First-principles data

| formula | space group | measured | functional | density [g/cm3] | energy above the convex hull of competing phases [meV per atom] |
|---|---|---|---|---|---|
| orthorhombic CdDyCsTe₃ | Cmcm, no. 63 | density 5.956 g/cm³ (orthorhombic, X-ray density) | r2SCAN+rVV10 | 5.95 | -21 |